We ran r2SCAN meta-GGA on a nickel-on-silicon substitution in Sc4SiTe3 in I4/mmm (1 in 4) and found that its DOS within ~0.4 eV of EF is 0.425 states/eV per atom.
We ran r2SCAN meta-GGA on a neutral vacant cadmium site (site 3 of 3) in cadmium mercury zinc sulfide Cd3Hg2ZnS6 in P3m1 (48-atom cell) and found that its mean radial displacement of the defect's first coordination shell (positive outward) is -0.153 angstrom and its maximum host-atom displacement is 0.237 angstrom.
We ran r2SCAN meta-GGA on Ir3Pt2Pd intermetallic in P-1 and found that its cell volume per atom is 15 A^3/atom.
When the barium aluminum selenide BaAl2Se4 in Cccm is calculated with HSE06 hybrid DFT, the calculated band gap Eg is 4.1 eV.
When a (010)-oriented surface of lutetium zirconium oxide Lu2Zr2O7 in C2/m (9.2 Å film) is calculated with DFT (PBEsol), the electron affinity is 2.6 eV.
We ran r2SCAN+D3(BJ) on the niobium molybdenum rhenium sulfide NbMo2ReS8 in Imm2 and found that its a-axis lattice constant is 3.182 angstrom, its unit cell dimension b is 24.74 angstrom and its unit-cell edge length c is 5.512 angstrom.
We ran PET-OMAD-S (machine-learned potential) on a neutral Rh interstitial in Sr2LaRh in Cm (36-atom cell, from the pure elements) and found that its defect formation enthalpy ΔHf is -1.1 eV.
We ran r2SCAN meta-GGA on a germanium-on-silicon substitution (next to 3 Co, 5 Hf and 1 Si) in hafnium cobalt silicide Hf3CoSi3 in C2/m (1 in 18) and found that its a-axis lattice constant is 9.813 angstrom, its unit cell dimension b is 3.815 angstrom, its unit-cell edge length c is 12.67 angstrom, its mean distance between the dopant and its 9 nearest neighbours is 2.597 angstrom and its volumetric strain based on volume per atom is 0.397 %.